First-principles data

When the initial uptake of AlCl3 after the inhibitor (dimethylamino)trimethylsilane (100 Pa; a full layer wherever it stays) on clean copper (111) versus OH-terminated amorphous SiO2 (4.1 OH/nm²) (precursor at 10 Pa) is calculated with transition-state theory on rev-vdW-DF2//r2SCAN+rVV10 (no better than guessing on published processes) (remark: this method missed its lab check on sticking probabilities; first steps on ideal surfaces, not a film's selectivity; one patch of a glass that a learned potential made; the limits are for a further step that takes 1 s or no time; the reference surface relaxed to a lower form; the slab has a lower form; this approach missed its lab check on selectivity; uptake on Cu(111) may be too high; uptake on SiO2 may be too high), the lower bound on log10(r_uptake on Cu(111) / r_uptake on SiO2) at 150 °C is 7.4, the lower bound on log10(r_uptake on Cu(111) / r_uptake on SiO2) at 250 °C is 3.9, the log10(uptake rate on Cu(111) / uptake rate on SiO2) at 150 °C, upper limit is 11.1 and the log10(uptake rate on Cu(111) / uptake rate on SiO2) at 250 °C, upper limit is 9.9.